Computed values

triclinic WSnLi₈O₈ in P1̄, No. 2 by SCAN (remark: doubtful: it includes the strain energy of another functional's geometry) -> energy of mixing from Li4WO4 and Li4SnO4 in the I4/m structure -73.92 meV/atom